First-principles data

r2SCAN+rVV10 gives NaCu9 in P4/nmm a shear modulus of 25 GPa and a Young's modulus of 65 GPa.